DFT results

| compound | space group | functional | remark | E$_{f}$ [eV atom⁻¹] |
|---|---|---|---|---|
| titanium niobium germanide (TiNbGe) | P4/nmm | PBEsol | - | -0.6 |
| Zn$_{3}$PbSSe$_{3}$ | P3m1 | vdW-DF2 | doubtful: it includes the strain energy of another functional's geometry | -0.7 |
| CoTaO3 | R-3 | BLYP | doubtful: it includes the strain energy of another functional's geometry | -2.0 |
| indium gallium antimonide (In$_{2}$Ga$_{5}$Sb$_{7}$) | R3m | PBEsol | - | -0.1 |
| thallium cadmium lead bromide (Tl$_{2}$CdPbBr$_{6}$) | R3 | SevenNet-l3i5 (machine-learned potential) | - | -1.0 |
| Ag2Ge2Si2As5P | P1 | PBEsol | - | 0.0 |
| Ca$_{4}$As$_{2}$ClI | R-3m | LDA | - | -1.7 |
| lithium indium oxide (Li$_{5}$InO$_{4}$) | C2/m | GAM | doubtful: it includes the strain energy of another functional's geometry | -1.5 |
| zirconium tin silicide (Zr$_{6}$SnSi) | Pm-3 | LDA | - | -0.4 |
| Au$_{4}$K$_{4}$Se$_{2}$TeS | Imm2 | PBEsol | - | -0.7 |
| Mo-Pt-Au compound MoPt$_{2}$Au$_{2}$ | P-3m1 | PBEsol | - | -0.1 |
| VCsOCl$_{4}$ | C2 | PBEsol | - | -1.7 |